DFT results

## missing O atom near the interface of amorphous Al2O3 with amorphous SiO2, at a depth of 4.1 Å in amorphous Al2O3 from interface 2, 3-fold coordinated by Al
HSE results
remark: one site in one model; shallow levels aren't counted; includes a wider rearrangement of the stack; a lower structure may be missing
stable charge state q at E_F = E_V (amorphous Al2O3): 2 e
stable charge state with the Fermi level at the conduction band minimum of a-Al2O3: 0.00 e

## amorphous oxide with a metal composition of In:Ga:Zn = 3:1:2, In atom (bonded to 6 O; 3.43 Å from the defect) at interstitial H (charge -1; as H on metal; nearest metals Zn at 1.7 Å, In at 1.9 Å, Ga at 2.4 Å, Zn at 3.2 Å and In at 3.3 Å)
LAK on r2SCAN geometries results
remark: such values missed their lab check, which had only other elements; a learned potential made the glass; usually not the lowest form at this charge
¹¹⁵In quadrupole coupling C_Q (eQV_zz/h): 171 MHz